First-principles data

r2SCAN run on V2CrGe6 in C222 finished: mean spins with what they induce (Cr) = 1.97 μB
r2SCAN run on rhombohedral Co2 Fe1 O6 Pa1 in R3, #146 finished: mean spins with what they induce (Fe) = 4.87 μB
r2SCAN run on orthorhombic Cr1 Ge1 Ti1 in Pnma, #62 finished: mean spins with what they induce (Cr) = 2.09 μB
r²SCAN+U run on monoclinic Ca1 F5 W1 in C2/c, #15 finished: mean spins with what they induce (W) = 3 μB
r2SCAN run on Sc2In3 in P4/m finished: mean spins with what they induce (Sc) = 0.15 μB
r2SCAN run on monoclinic Fe1 O3 Rb3 in C2/m, #12 finished: mean spins with what they induce (Fe) = 4.88 μB
r²SCAN+U run on SrCoO3 in P63/mmc finished: mean spins with what they induce (Co) = 1 μB
r2SCAN run on Ag3ReBr2Cl6 in C2/m finished: mean spins with what they induce (Re) = 1.98 μB
r2SCAN run on tetragonal Bi1 Ga1 O6 Ru1 in P4₂nm, #102 finished: mean spins with what they induce (Ru) = 2 μB
r²SCAN+U+rVV10 run on monoclinic Mn2 O6 Ti1 in C2/m, #12 finished: mean spins with what they induce (Mn) = 3 μB
r2SCAN run on monoclinic O4 Rb2 Rh1 in C2/m, #12 finished: mean spins with what they induce (Rh) = 1 μB
r2SCAN run on tetragonal Ag1 Bi1 F6 Pd1 in P4₂nm, #102 finished: mean spins with what they induce (Pd) = 2 μB
r²SCAN+U run on triclinic Ca2 Cl2 Cu1 O10 Se4 in P-1, #2 finished: mean spins with what they induce (Cu) = 1 μB
r2SCAN run on tetragonal K1 Mn1 P1 in P4/nmm, #129 finished: mean spins with what they induce (Mn) = 4.52 μB
r2SCAN run on ZrNi2P2 in P-3m1 finished: mean spins with what they induce (Ni) = 0.24 μB
r²SCAN+rVV10 run on monoclinic Cl6 Cs3 Ru1 in C2/m, #12 finished: mean spins with what they induce (Ru) = 1 μB
r2SCAN run on scheelite-type KRuO₄ finished: mean spins with what they induce (Ru) = 0.93 μB
r²SCAN+U run on triclinic Ag1 Co1 F3 in P-1, #2 finished: mean spins with what they induce (Co) = 3 μB
r2SCAN run on tetragonal Co1 Ge1 H1 Y1 in P4/nmm, #129 (remark: With all its spins parallel, the crystal lies 8.0 meV per spin above this order in r2SCAN, which is far less than in the model. So its spins don't follow the model, and none of these values can be relied on) finished: mean spins with what they induce (Co) = 0.64 μB
r²SCAN+U run on monoclinic F9 Mo1 Sn3 in Cc, #9 finished: mean spins with what they induce (Mo) = 3 μB
r2SCAN run on Cs4NaMn3Br12 in Im-3m finished: mean spins with what they induce (Mn) = 4.65 μB
r²SCAN+U run on monoclinic F5 Mg1 Ti1 in C2/c, #15 finished: mean spins with what they induce (Ti) = 1 μB
r²SCAN+U run on hexagonal Ba2 Eu3 Si7 in P-62m, #189 finished: mean spins with what they induce (Eu) = 7.05 μB
r2SCAN run on triclinic Ag1 Ba1 O8 W2 in P-1, #2 finished: mean spins with what they induce (Ag) = 0.74 μB
r²SCAN+U+rVV10 run on Suzuki-type Na₆MnBr₈ finished: mean spins with what they induce (Mn) = 5 μB
r2SCAN run on tetragonal Mn1 W8 in I4/mmm, #139 finished: mean spins with what they induce (Mn) = 2.42 μB
r²SCAN+U+rVV10 run on monoclinic Ni2 O7 Se2 in Cm, #8 finished: mean spins with what they induce (Ni) = 2 μB
r²SCAN+U run on triclinic B6 Mn1 O18 Sr6 Y1 in P-1, #2 finished: mean spins with what they induce (Mn) = 4 μB
r2SCAN run on tetragonal Au1 Rh1 Ti2 in I4/mmm, #139 finished: mean spins with what they induce (Ti) = 0.69 μB
r2SCAN run on orthorhombic Co1 Si1 Zr2 in Amm2, #38 finished: mean spins with what they induce (Co) = 1.2 μB
r²SCAN+U run on monoclinic Ni1 O6 Pd2 Se1 in C2/c, #15 finished: mean spins with what they induce (Ni) = 2 μB
r2SCAN run on tetragonal Al3 Co2 Cu1 in P4/mmm, #123 (remark: With all its spins parallel, the crystal lies 6.1 meV per spin above this order in r2SCAN, which is far less than in the model. So its spins don't follow the model, and none of these values can be relied on) finished: mean spins with what they induce (Co) = 0.51 μB